Compound	Space group	System	Theory	Remark	Result
tetragonal Zn2IrMg (100)	I4/mmm	5.7 Å film	DFT-HSE06	doubtful: it includes the strain energy of another functional's geometry	surface formation energy 1.54 J m⁻²
half-Heusler RhHfAs	-	-	DFT-PBEsol	without LO-TO splitting	maximum zone-center phonon frequency (no LO-TO splitting) 215 cm^-1
InNaGe2O6 pyroxene	-	neutral vacant Ge site (VGe), 40-atom cell, from the pure elements	DFT-HSE06	-	E_f 9.53 eV
ScAgZn2	F-43m	Pd substituting for Ag, 1 in 8	DFT-r2SCAN	-	a 6.413 angstrom; ⟨d⟩ from the doped site to its 8 NNs 2.738 angstrom; relative change in volume per atom -0.563 %